the Ba$_{3}$Mg$_{2}$Zn (110) surface (#123) (11.6 Å slab) was studied in r2SCAN, where its mean nearest-neighbour (NN) spacing equals 3.501 angstrom, its slab thickness between the outermost nuclei equals 9.442 angstrom and its shortest interatomic distance equals 3.376 angstrom.
The (11-20) surface of CaYSeS (R3m) (7.9 Å film) was studied in HSE06, where its computed VBM–CBM gap equals 0.00 eV.
Within r2SCAN, Ag$_{3}$Al$_{2}$Cu$_{3}$Ni$_{2}$ (#6) is found to have a net magnetic moment μ of 0.09 μ_B/atom.
A thin film exposing the (10$\bar{1}$0) face of AuBi (~12 Å thick, outermost Bi replaced by Sn) was studied in HSE06, where its DOS near E$_{F}$ (about ±0.2 eV) equals 0.291 states/eV per atom.
PtSSe$_{3}$Sn (#156) was studied in r²SCAN+rVV10, where its DOS near E$_{F}$ (about ±0.4 eV) equals 0.064 states/eV per atom.
Within LDA, a 2D form of CrHfS$_{2}$Te$_{2}$ (#10) (1 ML) is found to have an E$_{vac}$ − E$_{F}$ of 5.43 eV.
the Cu$_{2}$PdPt$_{8}$ (100) surface (#12) (13.4 Å slab) was studied in v2-sregTM, where its E$_{vac}$ − E$_{F}$ equals 5.15 eV.
the BaIO$_{6}$Rh (11$\bar{2}$0) surface (#149) (10.5 Å slab) was studied in HSE06, where its ionization potential (IP) equals 6.46 eV.
A neutral P-on-Ga antisite defect (P$_{Ga}$) in GaInPSb (#24) (supercell size: 32 atoms) was studied in HSE06, where its computed energy gap between occupied and unoccupied states equals 0.000 eV.
A thin film exposing the (001) face of chromium tetraphosphide (≈11-Å-thick layer) was studied in PBEsol+DMFT, where its highest long-lived on-site d-electron moment in the paramagnetic (PM) phase equals 1.568 μB and its instantaneous d-shell moment (maximum over sites) equals 2.358 μB.
Within EAM (force field), Ag$_{2}$Pd$_{5}$ (#15) is found to have a B$_{0}$ of 164 GPa.
Within r2SCAN, a sheet of Zr2NbTe6 (C2/m) (2 layers) is found to have a DOS near E$_{F}$ (about ±0.2 eV) of 0.476 states/eV per atom.